{"compound": "La4PdAg3 intermetallic", "space_group": "Pmm2, orthorhombic", "system": "+0.75% biaxial strain in the (001) plane", "method": "r²SCAN+SOC", "electronic density of states near the Fermi level (within about 0.2 eV) [states/eV per atom]": 0.898}
{"compound": "Mn5ZnGa4 intermetallic", "space_group": "P4/mmm, tetragonal", "system": "+2.4% biaxial strain in the (001) plane", "method": "SOGGA11", "electronic density of states near the Fermi level (within about 0.2 eV) [states/eV per atom]": 0.562, "spin polarization near the Fermi level [%]": -30.52, "largest local magnetic moment (spin contribution) [μB]": 2.433}
{"compound": "ScPt5In2 intermetallic", "space_group": "I4/mmm, tetragonal", "system": "+0.75% biaxial strain in the (001) plane", "method": "DFT-PBEsol", "electronic density of states near the Fermi level (within about 0.2 eV) [states/eV per atom]": 0.281, "energy relative to the unstrained structure [meV per atom]": 1.081, "average in-plane stress (tensile positive) [GPa]": 1.494}
{"compound": "Sr2RuSe4", "space_group": "I4/mmm", "method": "HSEsol", "electronic density of states near the Fermi level (within about 0.2 eV) [states/eV per atom]": 0.344}